DFT results

Task: estimate the PBEsol result for Y2ScAlO6 [R-3, rhombohedral].
Answer: volumetric mass density 5.103 g/cc, mean nearest-neighbour distance 1.984 angstrom, cell parameter a 5.467 angstrom, unit cell dimension c 13.04 angstrom and ⟨dNN⟩ (Y site, 3-fold coordination) 2.216 angstrom